Formula; Case; Functional; Remark; Result
ionization equilibrium [Ru(C2H4NO2)(H2O)4]⁺ ⇌ H⁺ + [Ru(C2H4NO2)(OH)(H2O)3] in aqueous media; ligand, in any protonation state: glycinate; ωB97M-V/C-PCM//B3LYP-D4 with no outer waters and a literature proton hydration energy; the same calculation in ωB97M-V/SMD missed its lab check; −log₁₀ Ka (T = 25 °C) 11.4
reaction [Ce(C4H5O6)(H2O)6]³⁺ ⇌ [Ce(C4H4O6)(H2O)6]²⁺ + H⁺ in aqueous solution; ligand, in any protonation state: L-tartrate; ωB97M-V/C-PCM//B3LYP-D4 with no outer waters and a literature proton hydration energy; the same calculation in ωB97M-V/SMD missed its lab check; −log₁₀ Ka (T = 25 °C) -9.1
loss of H⁺ from the neutral complex [Ag(C3H3O4)(H2O)2] to give [Ag(C3H2O4)(H2O)2]⁻ in water; ligand, in any protonation state: malonate; DLPNO-CCSD(T)/CBS//B3LYP-D4 plus ωB97M-V/SMD solvation with no outer waters and a literature proton hydration energy; "the same calculation in ωB97M-V/SMD missed its lab check; the method's mean absolute error on like measurements is 4.4 log units"; −log₁₀ Ka (T = 25 °C) 9.8
aqueous-phase deprotonation [Hg(C2H7NO)(H2O)3]²⁺ → [Hg(C2H7NO)(OH)]⁺ + H⁺ + 2 H2O; ligand, in any protonation state: ethanolamine; ωB97M-V/SMD//B3LYP-D4 with 12 explicit outer waters plus a DLPNO-CCSD(T) correction found without them; "the same calculation in ωB97M-V/SMD missed its lab check; the method's mean absolute error on like measurements is 1.9 log units"; −log₁₀ Ka (T = 25 °C) -0.7
loss of H⁺ from [Zr(C2H3O2)(OH)(H2O)5]²⁺ with uptake of H2O, giving [Zr(C2H3O2)(OH)2(H2O)5]⁺ in aqueous solution; ligand, in any protonation state: acetate; DLPNO-CCSD(T)/CBS//B3LYP-D4 plus ωB97M-V/SMD solvation with no outer waters and a literature proton hydration energy; "the same calculation in ωB97M-V/SMD missed its lab check; the method's mean absolute error on like measurements is 4.4 log units"; −log₁₀ Ka (T = 25 °C) 4.5
the aqueous equilibrium [Cd(CH2N5)(H2O)5]⁺ ⇌ [Cd(CH2N5)(OH)(H2O)4] + H⁺; ligand, in any protonation state: 5-aminotetrazolate; PBE0-D3(BJ)/SMD//B3LYP-D4 with no outer waters and a literature proton hydration energy; "the same calculation in ωB97M-V/SMD missed its lab check; the method's mean absolute error on like measurements is 4.1 log units"; −log₁₀ Ka (T = 25 °C) 11.0
reaction [La(C4H5O6)(H2O)8]²⁺ ⇌ [La(C4H4O6)(H2O)7]⁺ + H2O + H⁺ in aqueous solution; ligand, in any protonation state: L-tartrate; r²SCAN-D4/SMD//B3LYP-D4 with 12 explicit outer waters; "the same calculation in ωB97M-V/SMD missed its lab check; the method's mean absolute error on like measurements is 2.6 log units"; −log₁₀ Ka (T = 25 °C) 0.0
ionization equilibrium [Mg(HSO4)(H2O)5]⁺ ⇌ H⁺ + [Mg(SO4)(H2O)5] in aqueous media; ligand, in any protonation state: sulfate; ωB97M-V/SMD//B3LYP-D4 with no outer waters and a literature proton hydration energy; "this method missed its lab check; the method's mean absolute error on like measurements is 4.1 log units"; "−log₁₀ Ka (T = 25 °C) -3.0; ΔG°_rxn(25 °C) -17.2 kJ mol⁻¹"
the aqueous equilibrium [Zr(C2O4)(H2O)6]²⁺ ⇌ [Zr(C2O4)(OH)(H2O)4]⁺ + H2O + H⁺; ligand, in any protonation state: oxalate; PBE0-D3(BJ)/SMD//B3LYP-D4 with 12 explicit outer waters; "the same calculation in ωB97M-V/SMD missed its lab check; the method's mean absolute error on like measurements is 2.2 log units"; −log₁₀ Ka (T = 25 °C) -4.5
reaction [Pb(C4H5O6)(H2O)4]⁺ ⇌ [Pb(C4H4O6)(H2O)] + 3 H2O + H⁺ in aqueous solution; ligand, in any protonation state: L-tartrate; r²SCAN-D4/SMD//B3LYP-D4 with no outer waters and a literature proton hydration energy; "the same calculation in ωB97M-V/SMD missed its lab check; the method's mean absolute error on like measurements is 4.0 log units"; −log₁₀ Ka (T = 25 °C) -0.7
ionization equilibrium [Fe(NO3)(H2O)5]⁺ ⇌ H⁺ + [Fe(NO3)(OH)(H2O)4] in aqueous media; ligand, in any protonation state: nitrate; PBE0-D3(BJ)/SMD//B3LYP-D4 with no outer waters and a literature proton hydration energy; "the same calculation in ωB97M-V/SMD missed its lab check; the method's mean absolute error on like measurements is 4.1 log units"; −log₁₀ Ka (T = 25 °C) 10.3
[As(C2H4NO2)(OH)2](aq) + H2O ⇌ [As(C2H4NO2)(OH)3]⁻(aq) + H⁺(aq); ligand, in any protonation state: glycinate; ωB97M-V/SMD//B3LYP-D4 with no outer waters and a literature proton hydration energy; "this method missed its lab check; the method's mean absolute error on like measurements is 4.1 log units"; "−log₁₀ Ka (T = 25 °C) 7.6; ΔG°_rxn(25 °C) 43.1 kJ mol⁻¹"
ionization equilibrium [Mg(C2H3O2)(H2O)5]⁺ ⇌ H⁺ + [Mg(C2H3O2)(OH)(H2O)4] in aqueous media; ligand, in any protonation state: acetate; r²SCAN-D4/SMD//B3LYP-D4 with 12 explicit outer waters; "the same calculation in ωB97M-V/SMD missed its lab check; the method's mean absolute error on like measurements is 2.6 log units"; −log₁₀ Ka (T = 25 °C) 8.4
ionization equilibrium [Mn(HSO4)(H2O)5]⁺ ⇌ H⁺ + [Mn(SO4)(H2O)5] in aqueous media; ligand, in any protonation state: sulfate; ωB97M-V/C-PCM//B3LYP-D4 with no outer waters and a literature proton hydration energy; the same calculation in ωB97M-V/SMD missed its lab check; −log₁₀ Ka (T = 25 °C) -3.9
aqueous deprotonation with ligand loss [Y(C2O4)(H2O)7]⁺ → [Y(C2O4)(OH)(H2O)5] + H2O + H⁺; ligand, in any protonation state: oxalate; r²SCAN-D4/SMD//B3LYP-D4 with no outer waters and a literature proton hydration energy; "the same calculation in ωB97M-V/SMD missed its lab check; the method's mean absolute error on like measurements is 4.0 log units"; −log₁₀ Ka (T = 25 °C) 7.1
aqueous-phase deprotonation [Hg(NH2OH)(H2O)5]²⁺ → [Hg(NH2OH)(OH)(H2O)]⁺ + H⁺ + 3 H2O; ligand, in any protonation state: hydroxylamine; r²SCAN-D4/SMD//B3LYP-D4 with 12 explicit outer waters; "the same calculation in ωB97M-V/SMD missed its lab check; the method's mean absolute error on like measurements is 2.6 log units"; −log₁₀ Ka (T = 25 °C) 3.1
the aqueous equilibrium [Pt(NO3)(H2O)3]⁺ ⇌ [Pt(NO3)(OH)(H2O)2] + H⁺; ligand, in any protonation state: nitrate; ωB97M-V/SMD//B3LYP-D4 with 12 explicit outer waters; "this method missed its lab check; the method's mean absolute error on like measurements is 1.6 log units"; "−log₁₀ Ka (T = 25 °C) 1.0; ΔG°_rxn(25 °C) 5.5 kJ mol⁻¹"
ionization equilibrium [Pt(C5H7O2)(H2O)2]⁺ ⇌ H⁺ + [Pt(C5H7O2)(OH)(H2O)] in aqueous media; ligand, in any protonation state: acetylacetonate; ωB97M-V/C-PCM//B3LYP-D4 with no outer waters and a literature proton hydration energy; "the same calculation in ωB97M-V/SMD missed its lab check; a structure keeps a stray imaginary mode"; −log₁₀ Ka (T = 25 °C) 1.4
reaction [Hf(H3SiO4)(OH)(H2O)5]²⁺ ⇌ [Hf(H3SiO4)(OH)2(H2O)3]⁺ + H2O + H⁺ in aqueous solution; ligand, in any protonation state: silicate; LC-ωPBE-D3(BJ)/SMD//B3LYP-D4 with no outer waters and a literature proton hydration energy; "the same calculation in ωB97M-V/SMD missed its lab check; the method's mean absolute error on like measurements is 4.1 log units"; −log₁₀ Ka (T = 25 °C) -2.1
[B(C4H4O6)(OH)](aq) + H2O ⇌ [B(C4H4O6)(OH)2]⁻(aq) + H⁺(aq); ligand, in any protonation state: L-tartrate; ωB97M-V/SMD//B3LYP-D4 with 12 explicit outer waters plus a DLPNO-CCSD(T) correction found without them; "the same calculation in ωB97M-V/SMD missed its lab check; the method's mean absolute error on like measurements is 1.9 log units"; −log₁₀ Ka (T = 25 °C) -0.9
reaction [Co(C2H8N2)(H2O)4]³⁺ ⇌ [Co(C2H8N2)(OH)(H2O)3]²⁺ + H⁺ in aqueous solution; ligand, in any protonation state: ethylenediamine; DLPNO-CCSD(T)/CBS//B3LYP-D4 plus ωB97M-V/SMD solvation with no outer waters and a literature proton hydration energy; "the same calculation in ωB97M-V/SMD missed its lab check; the method's mean absolute error on like measurements is 4.4 log units"; −log₁₀ Ka (T = 25 °C) -3.8
ionization equilibrium [Cr(C3H2O4)(H2O)4]⁺ ⇌ H⁺ + [Cr(C3H2O4)(OH)(H2O)3] in aqueous media; ligand, in any protonation state: malonate; LC-ωPBE-D3(BJ)/SMD//B3LYP-D4 with no outer waters and a literature proton hydration energy; "the same calculation in ωB97M-V/SMD missed its lab check; the method's mean absolute error on like measurements is 4.1 log units"; −log₁₀ Ka (T = 25 °C) 3.3
aqueous equilibrium [Ba(C6H5O7)(H2O)5]⁻ + 2 H2O ⇌ [Ba(C6H5O7)(OH)(H2O)6]²⁻ + H⁺; ligand, in any protonation state: citrate; PBE0-D3(BJ)/SMD//B3LYP-D4 with no outer waters and a literature proton hydration energy; "the same calculation in ωB97M-V/SMD missed its lab check; the method's mean absolute error on like measurements is 4.1 log units"; −log₁₀ Ka (T = 25 °C) 21.3
reaction [Y(HSO4)(H2O)8]²⁺ ⇌ [Y(SO4)(H2O)7]⁺ + H2O + H⁺ in aqueous solution; ligand, in any protonation state: sulfate; LC-ωPBE-D3(BJ)/SMD//B3LYP-D4 with no outer waters and a literature proton hydration energy; "the same calculation in ωB97M-V/SMD missed its lab check; the method's mean absolute error on like measurements is 4.1 log units"; −log₁₀ Ka (T = 25 °C) -6.2
acid dissociation [Mn(C6H5N3)(H2O)5]²⁺ ⇌ [Mn(C6H4N3)(H2O)5]⁺ + H⁺ in water; ligand, in any protonation state: benzotriazole; r²SCAN-D4/SMD//B3LYP-D4 with 12 explicit outer waters; "the same calculation in ωB97M-V/SMD missed its lab check; the method's mean absolute error on like measurements is 2.6 log units"; −log₁₀ Ka (T = 25 °C) 4.3
acid dissociation [Bi(CH3N5)(OH)(H2O)4]²⁺ ⇌ [Bi(CH3N5)(OH)2(H2O)3]⁺ + H⁺ in water; ligand, in any protonation state: 5-aminotetrazolate; PBE0-D3(BJ)/SMD//B3LYP-D4 with 12 explicit outer waters; "the same calculation in ωB97M-V/SMD missed its lab check; the method's mean absolute error on like measurements is 2.2 log units"; −log₁₀ Ka (T = 25 °C) -1.2
ionization equilibrium [Ce(C2H6O7P2)(H2O)6]⁺ ⇌ H⁺ + [Ce(C2H5O7P2)(H2O)6] in aqueous media; ligand, in any protonation state: 1-hydroxyethane-1,1-diphosphonate; ωB97M-V/SMD//B3LYP-D4 with no outer waters and a literature proton hydration energy; "this method missed its lab check; the method's mean absolute error on like measurements is 4.1 log units"; "−log₁₀ Ka (T = 25 °C) 2.4; ΔG°_rxn(25 °C) 14.0 kJ mol⁻¹"
acid dissociation [Ru(C3H2O4)2(H2O)2]⁻ ⇌ [Ru(C3H2O4)2(OH)(H2O)]²⁻ + H⁺ in aqueous solution; ligand, in any protonation state: malonate; PBE0-D3(BJ)/SMD//B3LYP-D4 with no outer waters and a literature proton hydration energy; "the same calculation in ωB97M-V/SMD missed its lab check; the method's mean absolute error on like measurements is 4.1 log units"; −log₁₀ Ka (T = 25 °C) 7.3
aqueous deprotonation with ligand loss [Pb(C2H3O2)(H2O)3]⁺ → [Pb(C2H3O2)(OH)(H2O)] + H2O + H⁺; ligand, in any protonation state: acetate; r²SCAN-D4/SMD//B3LYP-D4 with 12 explicit outer waters; "the same calculation in ωB97M-V/SMD missed its lab check; the method's mean absolute error on like measurements is 2.6 log units"; −log₁₀ Ka (T = 25 °C) 4.6
the aqueous equilibrium [Sn(C2O4)(OH)2(H2O)2] ⇌ [Sn(C2O4)(OH)3(H2O)]⁻ + H⁺; ligand, in any protonation state: oxalate; LC-ωPBE-D3(BJ)/SMD//B3LYP-D4 with no outer waters and a literature proton hydration energy; "the same calculation in ωB97M-V/SMD missed its lab check; the method's mean absolute error on like measurements is 4.1 log units"; −log₁₀ Ka (T = 25 °C) 0.7
aqueous-phase deprotonation [Ce(C3H3O4)(OH)(H2O)6]²⁺ → [Ce(C3H2O4)(OH)(H2O)4]⁺ + H⁺ + 2 H2O; ligand, in any protonation state: malonate; ωB97M-V/SMD//B3LYP-D4 with 12 explicit outer waters; "this method missed its lab check; the method's mean absolute error on like measurements is 1.6 log units"; "−log₁₀ Ka (T = 25 °C) 3.1; ΔG°_rxn(25 °C) 17.6 kJ mol⁻¹"
the aqueous equilibrium [Ba(C2H6O7P2)(H2O)7] ⇌ [Ba(C2H5O7P2)(H2O)6]⁻ + H2O + H⁺; ligand, in any protonation state: 1-hydroxyethane-1,1-diphosphonate; ωB97M-V/SMD//B3LYP-D4 with no outer waters and a literature proton hydration energy; "this method missed its lab check; the method's mean absolute error on like measurements is 4.1 log units"; "−log₁₀ Ka (T = 25 °C) 7.2; ΔG°_rxn(25 °C) 41.3 kJ mol⁻¹"